{"compound": "hexagonal Co3Ag(11-20) surface", "space_group": "No. 187", "system": "3.9 Å film", "method": "r²SCAN", "net magnetic moment [μB/atom]": 1.45}
{"compound": "FeCo6Ni2", "system": "slab cut parallel to the (001) plane, about 10 Å thick (on the ordered crystal's own axes), with Pt for the outermost Co", "method": "LDA", "net magnetic moment [μB/atom]": 1.20}
{"compound": "orthorhombic IrRh2Co4", "space_group": "No. 44", "method": "HSE06", "net magnetic moment [μB/atom]": 1.60}
{"compound": "rhombohedral Ti2FeCoSb2", "space_group": "No. 160", "method": "r²SCAN", "remark": "doubtful", "net magnetic moment [μB/atom]": 0.17}